DFT results

According to DFT (PBEsol), the S interstitial at a ⟨100⟩ edge dislocation in Ta (Im3̄m) (slip vector ⟨100⟩ on (011), line sense along ⟨011⟩, one defect per 9.3 Å of dislocation length) has a d_NN(S) in the bulk of 2.23 Å and a Lowdin charge of S, bulk of 0.29 e.
At the r2SCAN meta-GGA level, Te-site S at the 30° Cd-core Shockley partial in CdTe (F4̄3m) (Burgers vector 1/6⟨112⟩, line along ⟨110⟩, glide plane (111), core structure: glide set, unreconstructed, one defect per 18.5 Å of line) shows a nearest-neighbor distance of S at the dislocation core, charge state 0 of 2.50 Å, a Löwdin charge on S at the dislocation core in charge state 0 of -1.11 e, a lowest-energy site to core center distance (q = 0) of 2.9 Å and a ΔV/V (Voronoi) of its most favorable site in the clean core (q = 0) of -1.3 %.
At the r2SCAN meta-GGA level, C-site S impurity at the Lomer edge dislocation with Si core in SiC (F4̄3m) (Burgers vector 1/2⟨110⟩, line along ⟨110⟩, glide plane (001), core structure: 5/7 ring, one defect per 12.3 Å of line) (remark: the crystal between the cell's cores is strongly sheared) shows a d_NN(S), bulk, q = +2 of 2.18 Å and a Lowdin charge of S, bulk defect in charge state +2 of 0.02 e.